Task: estimate the DFT (PBEsol) result for TaVMn in Imma, no. 74.
Answer: cell volume per atom 13.6 Å^3/atom

Q: What does HSE06 hybrid DFT give for CrZrAs₂ in P3̄m1, no. 164?
A: The calculated band gap E_g is 0.00 eV.

Q: What does DFT (PBEsol) give for Sn₃Ge₃Pb₄ in R3m, no. 160?
A: The lowest zone-center optical phonon frequency (negative if imaginary) is 16.17 cm-1.

Q: What does r2SCAN meta-GGA give for AgAlSiSe₄ in I4̄, no. 82?
A: The average electronic part of the relative permittivity is 6.219, the mean long-wavelength refractive index is 2.494 and the linear birefringence (e-ray index minus o-ray index) is -0.047.

Task: estimate the WC result for ErPtP in F-43m.
Answer: magnetic moment 0.93 μB per atom

Task: estimate the DFT (PBEsol) result for NiO (nickel oxide) in R3̄m, no. 166 (-2% uniaxial strain along [1-100]).
Answer: frequency of the highest optical mode at Γ in the computed cell 431.1 cm-1, largest local spin magnetic moment μ_spin 1.300 Bohr magnetons, E(ε) − E(0) 1.912 meV per atom and axial stress under uniaxial loading (tensile positive) -3.465 GPa
In experiments on unstrained NiO (NaCl type, rhombohedrally distorted, R-3m), the ordered moment is 1.8 μB (for Ni).

Task: estimate the HSE06 hybrid DFT result for CaPb₃F₈ in Pm3̄m, no. 221.
Answer: formation energy -2.80 eV/atom

Task: estimate the DFT-LDA result for Y₂ScGaN₄ in Pmmm, no. 47 (on the lattice of Y2ScInN4).
Answer: calculated minimum vertical band gap 0.274 eV

Task: estimate the DD-r2SCANH result for Li₂TiF₆ (lithium hexafluorotitanate) in P3̄1m, no. 162 (+2.25% shear strain between [0001] and [1-100]).
Answer: calculated minimum vertical band gap 10.01 eV

Q: What does HSE06+D3(BJ) give for HgGaBr₄ in P1̄, no. 2 (at 6 GPa)?
A: The calculated band gap E_g is 3.27 eV.

Q: What does HSE06 hybrid DFT give for Sr₂PtO₄ in Cmmm, no. 65?
A: The calculated band gap E_g is 2.62 eV.

Task: estimate the r2SCAN meta-GGA result for Ru₃Zn in P4/mmm, no. 123 (on the lattice of Co3Zn).
Answer: mean nearest-neighbour (NN) spacing 2.511 Å and mean bond length between the Ru site and its 12 nearest neighbours 2.533 Å

Q: What does DFT (PBEsol) give for NbZn₂Al₃ in P4/mmm, no. 123?
A: The lowest zone-center optical phonon frequency (negative if imaginary) is 26.29 cm-1.

Q: What does DFT (PBEsol) give for CaGe in Cmcm, no. 63 (-1.5% biaxial strain in the (001) plane)?
A: The lowest zone-center optical phonon frequency (negative if imaginary) is 97.59 cm-1.

Task: estimate the r2SCAN0 result for InAsSSe3 in P1.
Answer: calculated band gap E_g 3.20 eV

Q: What does HSE12 give for AgGaSe₂ (silver gallium selenide) in P4̄m2, no. 115 (+2.4% uniaxial strain along [110], other dimensions held)?
A: The calculated band gap E_g is 1.15 eV.
In experiments on unstrained AgGaSe2 (chalcopyrite, I-42d), the band gap is 1.8 eV (298 K, direct).